First-principles data

When an O atom (bonded to 1 In and 2 Ga at 1.81 to 2.18 Å) in a-InGaZnO4 at a low density of 5.53 g/cm³ (quenched sample no. 5, free of defects) is calculated with r2SCAN with semicore states (remark: such values missed their lab check; a learned potential made the glass; the sign means little, as η is near 1), the quadrupole coupling C_Q of ¹⁷O is -4.09 MHz.

When the C2H6 adsorption complex on Si0.5Ge0.5(100)-(2x1) at an chlorine coverage of one atom per dimer atom (molecular adsorbate, areal density 0.82 nm⁻²) is calculated with r2SCAN+rVV10 (remark: not checked against measurements; one random arrangement of the alloy), the adsorption energy (negative if bound) is -0.16 eV.

When the reaction acac* → CH3C(O)CC(CH3)O* + H* on Ru/Si-terminated CsCl-type RuSi(110) (acac: acetylacetonate) is calculated with optB88-vdW//rev-vdW-DF2 (remark: the same calculation in rev-vdW-DF2 missed its lab check), the activation barrier from the adsorbed reactant is 0.62 eV.

We ran rev-vdW-DF2//r2SCAN+rVV10 on the reaction O-Hf(NEtMe)3* + O3 → O-Hf(NEtMe)2(NMeCHMe-OOOH)* (oxidant's insertion; following O-H* + Hf(NEtMe)4 → O-Hf(NEtMe)3* + HNEtMe; the grafted Hf is bonded to two O of the surface) on hydroxylated monoclinic HfO2(-111), with 2.3 terminal OH and 2.3 bridging OH per nm² (1.31 nm² cell) (remark: not checked against measurements; a barrierless path may exist; a higher saddle may lie on the way; a lower path may exist; a spin crossing wasn't calculated; one determinant describes ozone poorly) and found that its activation barrier (from an intermediate) is 0.76 eV, its transition-state energy (relative to the separated reactants) is -0.90 eV and its reverse barrier is 1.53 eV.

We ran r2SCAN on HSE06 geometries on the H_i–N_O center in monoclinic ZrO2 in P21/c (charge -1, spin 1/2, on the O site with 3 Zr at a mean 2.09 Å, about C1 symmetry, nucleus: Zr with 7 O at 2.05 to 2.30 Å, 5.77 Å from the atom with the most spin) (remark: hardly checked against measurements for such a metal; this charge is never the stable one; much of the isotropic part may be the PAW potential's error; the isotropic part is numerically unsure by about 3 MHz; the orbital term is left out, and may be large; the isotropic part lacks core polarization; in a test radical the isotropic part was over 25% off the all-electron value) and found that its isotropic ⁹¹Zr hyperfine coupling a is -4.68 MHz.

When gaseous CuH2 (name: copper dihydride) is calculated with ωB97M-V//ωB97X-D3(BJ) (remark: not checked against measurements), the anion vertical detachment energy is 2.70 eV.

We ran optB88-vdW//rev-vdW-DF2 on the reaction Rh(CH2CHCH2)(CO)2* + O* → Rh(CO)2* + CH2CH(CH2)O* on Rh(211) (remark: the same calculation in rev-vdW-DF2 missed its lab check; a lower path, on which other bonds change too, may exist) and found that its activation barrier from the separately adsorbed reactants is 2.32 eV.

When the etch step *OH + *OH → *O + H2O(g) (H2O forming from OH and a neighbouring OH; once the site has reacted with 2 HF) on unpassivated MgO(100) surface (simulation cell of 1.41 nm²) is calculated with rev-vdW-DF2//r2SCAN+rVV10 (remark: not checked against measurements; a higher saddle may lie on the way; the initial surface may have a lower form; the saddle covers only a later part of the step), the activation barrier is 0.42 eV.